crystal; space group; case; method; result
Ba1 Cu2 Ni1; R3m; with the lattice vectors of BaIr2Ni; HSE; "density of states within about 0.2 eV of the Fermi level 0.411 states/eV per atom; mean Fermi velocity 6.194 10⁵ m/s"
ditungsten boride; I4/mcm; (110) plane strained biaxially by -0.75%; r²SCAN; "density of states within about 0.2 eV of the Fermi level 0.529 states/eV per atom; energy relative to the unstrained cell 2.706 meV/atom; mean in-plane stress, positive in tension -4.934 GPa"
Ga1 Rh1 V2; P4/mmm; -; MS-PBEl; density of states within about 0.2 eV of the Fermi level 0.980 states/eV per atom
In1 O1 Y2 Zr1; P4/mmm; -; r²SCAN; "density of states within about 0.2 eV of the Fermi level 0.608 states/eV per atom; Drude plasma energy (mean over directions) 3.264 eV; Drude plasma energy (in the basal plane) 3.392 eV; Drude plasma energy (along c) 2.993 eV; resistivity times mean free path, ρλ (mean over directions) 21.35 10⁻¹⁶ Ω m²; resistivity times mean free path, ρλ (in the basal plane) 20.13 10⁻¹⁶ Ω m²"